Formula, Symmetry, Theory, Incompressibility [GPa]
ordered Mg₀.₇₅Cd₀.₂₅O, P4̄3m, r²SCAN+rVV10, 122